Calculated properties

Crystal, Space group, Method, Elastic shear modulus [GPa], Modulus of elasticity in tension [GPa]
Ti4WSi5As5, P4/n, r2SCAN meta-GGA, 107, 257
As4 Hf8 Pt1 Te8, R-3m, r2SCAN meta-GGA, 32, 83
Mo1 Ni1 Pd1, Pmmn, r2SCAN meta-GGA, 101, 266
Au3 Cu1 In1 Pd5, C2/m, r2SCAN meta-GGA, 37, 104
Ge1 Te3 Y1, P-31m, r2SCAN meta-GGA, 11, 26
KHgF3, Pm-3m, r2SCAN meta-GGA, 14, 38
As1 Cu1 Li2 S4, I-4, r2SCAN meta-GGA, 20, 53
Ba1 Ge1 Ru2 Sc3, I4/mmm, r2SCAN meta-GGA, 37, 94